DFT results

compound  symmetry  system  functional  enthalpy relative to the I4/mmm structure [meV/atom]
high quartz (SiO2)  -  at p = 6 GPa  PET-OMAD-S (machine-learned potential)  -138.7
SrO2  Fm-3m  at 4 GPa  PET-OMat-S (machine-learned potential)  607.6